Calculations on the Σ9 (221)[1-10] symmetric tilt grain boundary in diamond-cubic C with r²SCAN (remark: from thin grains and few k-points, so it can be tenths of an eV off) yield a highest occupied level relative to the bulk valence band maximum of -0.18 eV and a lowest empty level relative to the bulk conduction band minimum of -0.06 eV.

Calculations on a slab model of the orthorhombic Pca21 HfO$_{2}$ (100) surface (free-standing, 6 cation layers) (bulk P along [001], NH-substituted surfaces (1 O replaced per 25 Å² on each)) with r²SCAN+rVV10 (remark: not checked against measurements; sensitive to the arrangement of H; the k-mesh can miss a band edge) yield an ionisation energy (mean of both faces) of 5.80 eV, an electron affinity (mean of both faces) of 2.37 eV and a calculated band gap (counting any surface states) of 3.4 eV.

Calculations on BCl3 adsorbed on hydroxylated bixbyite Y2O3(111), with 3.1 bridging OH per nm² (coverage 0.52 per nm², intact) with r²SCAN+rVV10 yield a net Bader charge on the adsorbate of -0.06 e and a vacuum level shift on adsorption of 0.77 eV.

With r²SCAN+rVV10, we obtain for a Si atom (bonded to 2 N and 2 C) of intact adsorbed SiMe2(NMe2)2 on bare Ru(0001) surface (surface coverage 0.99 nm⁻²) a bond length Si-N of 1.80 Å, a shortest bond length Si-C of 1.85 Å, a longest bond length Si-C of 1.88 Å and a height above the adsorbate-free surface's top heavy atom of 3.1 Å.

Calculations on the gas-phase dissociation RuCpMe(CO)2 → RuCpMe(CO) + CO with B2GP-PLYP-D3(BJ)//ωB97X-D3(BJ) (remark: not checked against measurements) yield a bond dissociation energy at 0 K of 2.33 eV.

Calculations on gaseous Ga2(mmp)2Cl4 in the saturated vapor over solid Ga2(mmp)2Cl4 (molecular crystal, space group P21/c, 2 formula units per primitive cell) with r²SCAN+rVV10//rev-vdW-DF2 (remark: the same calculation in rev-vdW-DF2 missed its lab check on differences between like compounds; melting and decomposition are ignored) yield a mole fraction (at the temperature where the vapor pressure is 1 Torr) of 0.99.

With transition-state theory on HSE06-D3(BJ)//r²SCAN+rVV10, we obtain for the reaction Ru(EtCp)2 → C14H17Ru* + H* (by C-H scission; Ru(EtCp)2 = bis(ethylcyclopentadienyl)ruthenium) at a full inhibitor layer of butanethiol (bound by BuSH + OH* → C4H9S* + H2O; 5.7 per nm²) on w-CoO(0001) with a bridging OH density of 5.7 × 10¹⁴ cm⁻² (Co native oxide model) (at a gas pressure of 10 Pa, in a 1.40 nm² simulation cell) (remark: not checked against measurements; from a constrained structure, not a true saddle; the final products' energy is unknown; with estimated vibrations) a log10 of the net rate per site in s⁻¹, ignoring competing reactions (150 °C) of -75.9, a log10 of the net rate per site in s⁻¹, ignoring competing reactions (250 °C) of -61.6 and a log10 of the net rate per site in s⁻¹, ignoring competing reactions (350 °C) of -51.9.

With r²SCAN, we obtain for wurtzite-type AlN with magnesium substituted on 25% and tin on 25% of the cation sites (stress-free, Al$_{24}$Mg$_{12}$Sn$_{12}$N$_{48}$ SQS supercell, one configuration) (remark: the same calculation in r2SCAN+rVV10 missed its lab check) an electromechanical coupling kt² of 8.1 %.

Calculations on AsH$_{3}$ on the OH/H-terminated Si$_{0.5}$Ge$_{0.5}$(100) surface (OH on each dimer's Si, H on its Ge, on alternate sides of the row) (molecular adsorbate, areal density 0.82 nm⁻²) with r²SCAN+rVV10 (remark: not checked against measurements; one random arrangement of the alloy) yield an adsorption energy (negative if bound) of -0.27 eV.

With transition-state theory on HSE06-D3(BJ)//r²SCAN+rVV10 (no better than guessing on published processes), we obtain for the initial uptake of Si3H8 with no inhibitor on H-terminated Si(100)-(2×1) (one H per dimer atom) vs. a-SiO$_{2}$ (4.1 OH/nm²) (partial pressure of the precursor: 10 Pa) (remark: r2SCAN+rVV10 missed its lab check on sticking probabilities; first steps on ideal surfaces, not a film's selectivity; one patch of a glass that a learned potential made; the slab has a lower form; this approach missed its lab check on selectivity) a log10 of the uptake rate on H-terminated Si over that on SiO2 (400 °C) of -4.7, a log10 of the uptake rate on H-terminated Si over that on SiO2 (500 °C) of -3.9 and a log10 of the uptake rate on H-terminated Si over that on SiO2 (600 °C) of -3.3.

Calculations on an isolated pair of neutral In and Cs atoms (lowest electronic state found, relative to the separate atoms) with scalar-relativistic PBE0 (remark: not checked against measurements) yield an interaction energy (0.35 Å apart) of 9698.9 eV, an interaction energy (0.4 Å apart) of 6789.3 eV, an interaction energy (0.45 Å apart) of 4901.8 eV, an interaction energy (0.5 Å apart) of 3621.2 eV, an interaction energy (0.6 Å apart) of 2034.7 eV and an interaction energy (0.7 Å apart) of 1201.0 eV.

With r²SCAN-D4//ωB97X-D3(BJ), we obtain for the gas-phase dissociative ionization e⁻ + AlMe(OtBu) → AlMe⁺ + OtBu + 2 e⁻ (remark: not checked against measurements) a thermochemical threshold energy at 0 K of 11.14 eV.

With r²SCAN-D4//ωB97X-D3(BJ), we obtain for the gas-phase dissociative electron attachment e⁻ + GeF4(PMe3) → GeF3(PMe3)⁻ (as loosely held pieces) + F (remark: not checked against measurements) a thermochemical threshold energy at 0 K of 2.11 eV.

Calculations on the dissociation of adsorbed CH$_{3}$C(C)CH$_{3}$ into adsorbed CH$_{3}$C(C)CH$_{2}$ and H on Ni(111) with optB88-vdW//rev-vdW-DF2 (remark: not checked against measurements) yield a reaction energy (each species adsorbed separately) of 0.25 eV.

Calculations on an inhibitor layer of ethanol (bound by EtOH + OH* → C2H5O* + H2O) on a-Ta$_{2}$O$_{5}$ (4.7 OH/nm²) (slab cell with a surface area of 1.27 nm²) with optB88-vdW//r²SCAN+rVV10 (remark: r2SCAN+rVV10 missed its lab check on layers' densities and losses; one patch of a glass that a learned potential made; the slab has a lower form) yield a reaction energy per added molecule (from 0 to 0.8 per nm²) of -0.37 eV, a reaction energy per added molecule (from 0.8 to 1.6 per nm²) of -0.43 eV, a reaction energy per added molecule (from 1.6 to 2.4 per nm²) of -0.43 eV, a reaction energy per added molecule (from 2.4 to 3.1 per nm²) of -0.34 eV, a reaction energy per added molecule (from 3.1 to 3.9 per nm²) of -0.40 eV and a reaction energy per added molecule (from 3.9 to 4.7 per nm²) of 0.09 eV.

With scalar-relativistic r²SCAN, we obtain for an isolated neutral Tc–Sn atom pair (lowest-energy electronic solution found, interaction potential in units of the bare nucleus–nucleus Coulomb energy) (remark: not checked against measurements; r2SCAN's free Tc atom has a configuration that isn't the lowest in CCSD(T)) a screening function (1.8 Å apart) of 0.000362, a screening function (2 Å apart) of 2.18e-05, a screening function (2.2 Å apart) of -0.000146 and a screening function (2.4 Å apart) of -0.000221.